Computed values

At the r²SCAN level, hexagonal Ba₂PtCuSb₂ (P-6m2) (+3% (0001) biaxial strain, out-of-plane dimension fixed) shows a nearest-neighbor distance averaged over all atoms of 3.023 Å, a minimum first-shell coordination distance d_min of Cu of 2.717 Å and a longest Cu–X distance (X = first-shell neighbor) of 2.717 Å.
According to HSE06, tetragonal MnRh₅Au₂ (I4/mmm) (remark: not the ground state; doubtful: it includes the strain energy of another functional's geometry) has a ΔE_f of -0.01 eV/atom.